## near-interface Mg_In in an a-HfO<sub>2</sub>/a-In<sub>3</sub>GaZn<sub>2</sub>O<sub>8</sub> stack, z = 1.1 Å into a-In<sub>3</sub>GaZn<sub>2</sub>O<sub>8</sub> (z = 0 at interface 2), bonding neighbors: 6 O
HISS results
remark: one site in one model; involves a charge at which the stack's own anions bond to each other; not converged with the cell's size; the same calculation in HSE06 missed its lab check
E(+1/-1) − E<sub>V</sub>, with E<sub>V</sub> of amorphous In<sub>3</sub>GaZn<sub>2</sub>O<sub>8</sub>: 1.90 eV